{"formula": "SiO2/GaN (polar faces)", "case": "N atom (bonded to 1 H at 1.01 Å and 3 Ga at 1.93 to 1.95 Å; bonded to the added H; 0.9 Å into the GaN from the interface at the N face (000-1) of GaN) at interstitial H (charge +1; 0.1 Å into the amorphous SiO2 from the interface at the N face (000-1) of GaN) in a stack", "xc": "HSE06 ΔSCF", "remark": "atoms' shifts narrowly missed their lab check; one small model of the interface", "N 1s binding energy shift referenced to the average in the interior of defect-free GaN [eV]": 1.14}